* Ca5AgO6 (space group C2/m, No. 12): r²SCAN and HSE06 position of the strongest infrared absorption band 326 cm^-1, IIR of the strongest band 1820 km/mol, combined IR intensity of all vibrational modes 8340 km/mol, largest ωLO among the polar modes 538 cm^-1
* Sr2MgWO6 (space group I4/m): r2SCAN vibrational Helmholtz energy A_vib at 50 K 62 meV/atom, vibrational Helmholtz energy A_vib at 100 K 60 meV/atom, vibrational Helmholtz energy A_vib at 200 K 49 meV/atom, vibrational Helmholtz energy A_vib at 298 K 30 meV/atom, vibrational Helmholtz energy A_vib at 600 K -64 meV/atom, vibrational Helmholtz energy A_vib at 1000 K -245 meV/atom
* CaHfV2O8 (space group I-4m2, No. 119): r2SCAN electron–LO-phonon coupling constant αe 2.54, stabilisation energy of the electron polaron 167 meV, polaronic electron mass 1.7 m₀, Fröhlich α (holes) 6.27, effective longitudinal optical phonon frequency 63 meV
* SnTa3S6 (space group P6_3/mcm, No. 193), holes: r²SCAN with spin–orbit coupling (remark: The undoped crystal's own electrons and holes change the coefficient by 10 μV/K or more up to 10²¹ per cm³ at 300 K, up to 10²¹ at 600 K and up to 10²¹ at 900 K, and the second set's often at heavier doping and lower temperature too. Those values hang on the overlap, and on giving electrons and holes the same relaxation time. r2SCAN can close a real gap. HSE06 gives these bands no gap) Seebeck coefficient α for a doping density of 1e+18/cm³ at 600 K 22 μV/K, Seebeck coefficient α for a doping density of 1e+19/cm³ at 600 K 22 μV/K, Seebeck coefficient α for a doping density of 1e+20/cm³ at 600 K 22 μV/K, Seebeck coefficient α for a doping density of 1e+21/cm³ at 600 K 17 μV/K
* Sr2SiTe2S2 (space group P2_1/m, No. 11): r²SCAN+rVV10 (remark: without LO-TO splitting) highest-frequency Γ mode without LO–TO splitting 504 cm^-1
* Sr3Ga3SbSi2O14 (space group P321, No. 150): r2SCAN (remark: signs depend on the cell's orientation) piezoelectric matrix element e11 (stress-charge form) -0.41 C/m², piezoelectric matrix element e14 (stress-charge form) 0.06 C/m²
* ZnAl2Se4 (space group I-4), electrons: HSE06 with spin–orbit coupling (S²σ/τ)_max at T = 300 K subject to abs(S) ≥ 100 μV/K 1.9 ×10¹⁰ W/(m K² s), (S²σ/τ)_max at T = 600 K subject to abs(S) ≥ 100 μV/K 5.6 ×10¹⁰ W/(m K² s)
* K2PtH4 (space group P4_2/mnm, No. 136), negative charge carriers (e⁻): r²SCAN with spin–orbit coupling Seebeck coefficient α for a doping density of 1e+18/cm³ at 600 K -688 μV/K, Seebeck coefficient α for a doping density of 1e+19/cm³ at 600 K -490 μV/K, Seebeck coefficient α for a doping density of 1e+20/cm³ at 600 K -296 μV/K, Seebeck coefficient α for a doping density of 1e+21/cm³ at 600 K -123 μV/K
* CuV(PO4)2 (space group P2_1/m, No. 11), at 600 K: r2SCAN lattice thermal conductivity along the a axis within a single 100 nm grain 2.1 W m-1 K-1, lattice thermal conductivity along the b axis within a single 100 nm grain 3.2 W m-1 K-1, lattice contribution to the thermal conductivity along c within one grain of size 100 nm 2.7 W m-1 K-1
* Al2TiO5 (space group Cmc2_1, No. 36): r2SCAN (remark: signs depend on the cell's orientation) electronic EO coefficient r51^el -0.84 pm/V, electronic EO coefficient r33^el -0.26 pm/V, electronic EO coefficient r42^el -0.15 pm/V, electronic EO coefficient r13^el -0.77 pm/V, electronic EO coefficient r23^el -0.14 pm/V
* Eu3(BO3)2 (space group C2/c, No. 15), at 600 K: r2SCAN frequency ω at which the normalized cumulative κL reaches 50% 45 cm^-1, frequency ω at which the normalized cumulative κL reaches 90% 126 cm^-1
* Sr2VN3 (space group C2/c): r2SCAN largest ωLO among the polar modes 964 cm^-1